Computed values

When C6H6 adsorbed on amorphous Si3N4 surface with 4.3 NH2 nm⁻² and 4.3 NH nm⁻² (simulation cell cross-section 1.16 nm²) is calculated with transition-state theory on rev-vdW-DF2//r²SCAN+rVV10 (remark: not checked against measurements; one patch of a glass that a learned potential made; the slab has a lower form), the Arrhenius activation energy of molecular desorption (250 °C) is 0.35 eV, the log10 of the rate constant of molecular desorption in s⁻¹ (150 °C) is 10.8, the log10 of the rate constant of molecular desorption in s⁻¹ (250 °C) is 11.6, the log10 of the rate constant of molecular desorption in s⁻¹ (350 °C) is 12.2 and the log10 of the rate constant of molecular desorption in s⁻¹ (450 °C) is 12.5. When SiMe3(NMe2) adsorbed on amorphous Al2O3 with 7.2 F per nm² (molecular adsorption, coverage 0.90 nm⁻²) is calculated with r²SCAN+rVV10 (remark: one small patch, and a learned potential made the glass; the surface is metastable, as it has a lower form; a bond of the surface opens), the deformation energy of the surface is 1.07 eV, the deformation energy of the adsorbate is 0.42 eV, the interaction energy of the deformed adsorbate and surface is -3.39 eV and the nonlocal dispersion term of the adsorption energy is -0.49 eV. We ran rev-vdW-DF2 on the loss of one Br atom from adsorbed AlBr3 to the Al/Sc-terminated Al3Sc(111) surface, leaving AlBr2* and Br* and found that its Al-Br distance in the transition state (breaking bond) is 3.43 Å, its magnitude of the transition state's imaginary frequency (rigid slab) is 21 cm-1, its net Bader charge on the adsorbate in the transition state is -1.29 e and its zero-point correction to the forward barrier is -0.01 eV. We ran LDA on rutile-type TiO2 with 1 Zr substituted for Ti per 8 formula units ((001) film at +2% biaxial strain, space group C2, the ideal rutile cell's axes a ≤ b, single domain at 0 K and fixed strain) (remark: the same calculation in r2SCAN+rVV10 missed its lab check; a very soft mode makes the permittivity uncertain normal to the film; functionals disagree on how polar it is; the cell is polar, so this may be a frozen ferroelectric's response; undoped rutile TiO2 comes out much too soft) and found that its mean static permittivity is 308, its static permittivity normal to the film is 205, its static permittivity along a is 360, its static permittivity along b is 360 and its static permittivity along c is 205. We ran HSE06 on Li4Ba3Bi4 [Immm] (r2SCAN structure, axes a < b < c) (remark: without dispersion, so weakly bound layers or chains may lie too far apart; its Fermi surface is small, so slight doping could change this greatly) and found that its product ρλ of resistivity and mean free path (constant mean free path, along a) is 224 ×10⁻¹⁶ Ω m², its product ρλ of resistivity and mean free path (constant mean free path, along b) is 87.0 ×10⁻¹⁶ Ω m², its product ρλ of resistivity and mean free path (constant mean free path, along c) is 2460 ×10⁻¹⁶ Ω m² and its product ρλ of resistivity and mean free path (constant mean free path, from the conductivity's mean over directions) is 183 ×10⁻¹⁶ Ω m². We ran PBEsol on wurtzite Al0.67Sc0.33N with Be on 2.08% of the cation sites and O on 2.08% of the anion sites (stress-free, one quasi-random Al31Sc16BeN47O cell, single domain) (remark: the same calculation in r2SCAN+rVV10 missed its lab check) and found that its piezoelectric constant d33 is 30.3 pm/V, its piezoelectric constant d31 is -10.6 pm/V, its piezoelectric constant d15 is -2.4 pm/V and its piezoelectric constant d33,f of a clamped film (along c) is 15.33 pm/V. We ran CCSD(T)//PBE0-D3(BJ) on the gas-phase reaction Rh(C5Me5)(chd) → Rh(chd) + C5Me5 (chd: 1,3-cyclohexadiene) (remark: not checked against measurements; a structure keeps a stray imaginary mode) and found that its bond dissociation enthalpy at 298 K is 474.5 kJ/mol. When Ti on Hf's site in HfO2 [Pca21] (in its lowest form at each charge) is calculated with r2SCAN (remark: not checked against measurements), the transition level above valence band (0/-1) is 3.28 eV, the pressure coefficient of the transition level's height above the valence band (0/-1) is 17 meV/GPa and the pressure coefficient of the transition level's depth below the conduction band (0/-1) is -6 meV/GPa. We ran transition-state theory on rev-vdW-DF2//r²SCAN+rVV10 on the reaction MoCp2H2 → MoH(C5H5)2* + H* (MoCp2H2 = bis(cyclopentadienyl)dihydridomolybdenum) at a full inhibitor layer of bis(dimethylamino)dimethylsilane (bound by SiMe2(NMe2)2 → SiC4H12N* + C2H6N*; 1.3 per nm²) on bare W(110) (1.48 nm² cell, gas at 10 Pa) (remark: not checked against measurements; assumes that the H is carried off; from a constrained structure, not a true saddle; the inhibitors move aside, over an unknown barrier; the top may be a constrained point on the way into the layer; with estimated vibrations) and found that its log10 of the net rate per site in s⁻¹, ignoring competing reactions (150 °C) is -19.2, its log10 of the net rate per site in s⁻¹, ignoring competing reactions (250 °C) is -15.7 and its log10 of the net rate per site in s⁻¹, ignoring competing reactions (350 °C) is -13.3. When the second transition state in the aqueous cleavage of the Ti-O bond of Ti(OH)3-OTi(OH)3 (a cluster model of TiO2) by HO2⁻ (keeping its O-O bond) (3 further explicit waters, etchant at 1 mol/L, a path on which the metal first binds the new group; at this point: H transfer) is calculated with ωB97M-V/SMD//B3LYP-D4, the Ti-O Wiberg bond order (bond to the leaving group) is 0.91, the intrinsic atomic orbital charge on the central Ti is 1.48 e and the intrinsic atomic orbital charge on the leaving O is -0.79 e. We ran CCSD(T)//ωB97X-D3(BJ) on the reaction NH2F(g) + e⁻ → NHF⁺(g) + H⁻(g) + e⁻ (remark: not checked against measurements; a ground state's spin is unsure; spin-contaminated) and found that its thermochemical threshold energy at 0 K is 14.82 eV. When Y-substituted Pbca ZrO2 (antipolar orthorhombic), Y/(all cations) = 6.25%, compensating O vacancy site fraction = 1.56% (epitaxially strained to the (111) plane of the polar phase at +3% biaxial strain, in its own lowest-energy orientation, single Zr30Y2O63 SQS) is calculated with HSE06 on r²SCAN+rVV10 geometries (remark: not checked against measurements), the theoretical band gap (counting any defect levels) is 5.23 eV. When the reaction O-Zr(C5H5)(NMe2)2* + O3 → O-Zr(C5H5)(NMe2)(NMeCH2-OOOH)* (oxidant's insertion; following O-H* + ZrCp(NMe2)3 → O-Zr(C5H5)(NMe2)2* + HNMe2; the grafted Zr is bonded to one O of the surface) on OH-terminated α-cristobalite SiO2(101), 4.9 single SiOH/nm² (periodic surface cell, 1.63 nm²) is calculated with RPBE//r²SCAN+rVV10 (remark: not checked against measurements; a lower path may exist; an electron probably moves on adsorption; one determinant describes ozone poorly; the surface has already gained unpaired spins), the activation barrier (from the adsorbed state) is 0.46 eV. When the protonolysis reaction MoO2Br2(g) + CH3OH(g) → MoO2(CH3O)Br(g) + HBr(g) is calculated with PBE0-D3(BJ)//ωB97X-D3(BJ) (remark: the same calculation in ωB97M-V missed its lab check on transition metals' reaction enthalpies), the reaction enthalpy at 298 K is 12.5 kJ/mol. When the transition state of the gas-phase ligand exchange CoCp(CO)2 + AlH3 → CoH(CO)2 + AlH2Cp (singlet path, step 2 of 2) is calculated with ωB97X-D3(BJ), the Al-C distance (bond that the reaction forms) is 2.08 Å and the Al-C Mayer bond order (bond that the reaction forms) is 0.86. When tetrakis(dimethylamido)hafnium adsorbed on a full inhibitor layer of butanethiol (bound by BuSH → C4H9S* + ½ H2; 5.7 per nm²), less one molecule per cell, on bare ruthenium(0001) (simulation cell cross-section 1.57 nm²) is calculated with rev-vdW-DF2//r²SCAN+rVV10 (remark: not checked against measurements), the molecular adsorption energy (negative if bound) is -0.60 eV.